DFT results

r2SCAN with HSE06 band edges run on Rh2Si on Ge(111) finished: n-SBH = 0.665 eV, p-SBH = -0.0128 eV
r2SCAN+rVV10 with HSE06 band edges run on L10 MnPt (101)/hexagonal MoS₂ (0001) (remark: this method failed a lab check: a barrier's change between two metals on one substrate) finished: n-SBH = 0.626 eV, p-SBH = 0.820 eV
r2SCAN+rVV10 with HSE06 band edges run on fcc Pd (111)/cubic HfO₂ (111) (remark: this method failed a lab check: a barrier's change between two metals on one substrate) finished: n-SBH = 2.76 eV, p-SBH = 2.68 eV
r2SCAN+rVV10 with HSE06 band edges run on 1L phosphorene in contact with Sn (100) (remark: this method failed a lab check: a barrier's change between two contacts, against spectra) finished: n-SBH = 0.499 eV, p-SBH = 1.02 eV